First-principles data

RuPt5 in Cmmm, on the lattice of RuIr5
functional: LDA
density of states within about 0.2 eV of the Fermi energy: 1.432 states/eV per atom

CdGeIn₄O₈ in R3m
functional: PBEsol
ΔHf: -1.4 eV per atom

ScNa₂O₆Cl in R3̄
functional: HSE06
remark: doubtful: two programs disagree under PBEsol; without LO-TO splitting
highest optical phonon frequency at Γ: 834 cm-1

SnThLi₂Se₄ in P2/m, -2% (001) biaxial strain
functional: SCAN
calculated bandgap energy: 1.0 eV

WZn₂MgN₄ in I4̄2m
functional: r2SCAN
remark: doubtful
hole effective mass mh* harmonically averaged over directions: 0.880 m0

Lu₃O₄Br in P4/mmm
functional: PBEsol
wavenumber of the lowest-lying optical phonon at the Brillouin zone centre (negative if imaginary): -47.31 cm-1
relative permittivity εr (electronic contribution, averaged over directions): 4.672
isotropically averaged refractive index n(λ → ∞): 2.162
double refraction (ne − no): -0.200

YHOSe in P2₁/m
functional: LDA
average electron effective mass: 1.46 m0

SnTi₂N in P6₃/mmc
functional: r2SCAN
atomic volume: 14 Å³ per atom

Pd5PtCu2 in I4/mmm
functional: EAM (force field)
VRH shear modulus G: 53.09 GPa
Young's modulus (Voigt–Reuss–Hill average): 144.4 GPa
Γ-point frequency of the computational cell's topmost phonon branch: 225.9 cm-1
alloy formation enthalpy from the P4/mmm parent compounds Pt₃Cu and Pd₃Cu: 19.33 meV/atom
Poisson's ratio (Voigt–Reuss–Hill average): 0.360
aggregate compressional wave velocity VP: 4.388 km s⁻¹

TiN (titanium nitride) in Pm3̄m
functional: SCAN
density of states within about 0.2 eV of the Fermi energy: 0.824 states/eV per atom

Be2Cd3STe4 in Imm2
functional: optB86b-vdW
average electron effective mass: 0.13 m0

PdRh₂Zr in P4/mmm, lattice fixed to that of TiRh₂Pd
functional: PBEsol
intrinsic resistivity at 300 K: 9 μΩ-cm